Calculated properties

We ran r2SCAN ΔSCF on r2SCAN+rVV10 geometries on a surface Ga atom (bonded to 4 N, and to Ga of the adsorbate; 1.1 Å below the adsorbate-free surface's top heavy atom) beside reacted GaMe3 (split into CH3Ga (on Ga and N) and 2 × CH3 (on Ga)) on bare GaN(10-10) surface (coverage 1.01 × 10¹⁴ cm⁻²) (remark: its lab check passed, but had no case like this; other products may be lower) and found that its core-level Ga 2p3/2 binding-energy shift (relative to the substrate's own line) is 0.15 eV, its initial-state part of the Ga 2p3/2 shift (relative to the substrate's own line) is 0.17 eV and its final-state (screening) part of the Ga 2p3/2 shift (relative to the substrate's own line) is -0.02 eV.
When a surface Ga atom (bonded to 3 As, and to Co of the adsorbate; 0.3 Å below the adsorbate-free surface's top heavy atom) beside intact adsorbed CoCp(CO)2 on bare GaAs(110) surface (coverage 0.74 × 10¹⁴ cm⁻²) is calculated with HSE06 ΔSCF on r2SCAN+rVV10 geometries (remark: its lab check passed, but had no case like this), the core-level Ga 2p3/2 binding-energy shift (relative to the substrate's own line) is 0.16 eV.
When a surface Ga atom (bonded to 3 O, and to N of the adsorbate; 1.1 Å below the adsorbate-free surface's top heavy atom) beside the adsorbed product of the step Hf(NMe2)3* → Hf(NMe2)2* + NMe2* (earlier: Hf(NMe2)4 dissociates at its bond to NMe2) on InGaZnO4 (amorphous, bare surface) (coverage 0.86 × 10¹⁴ cm⁻²) is calculated with PBEsol ΔSCF on r2SCAN+rVV10 geometries (remark: its lab check passed, but had no case like this; one small patch, and a learned potential made the glass; the product may have lower forms), the core-level Ga 2p3/2 binding-energy shift (relative to the substrate's own line) is 0.04 eV.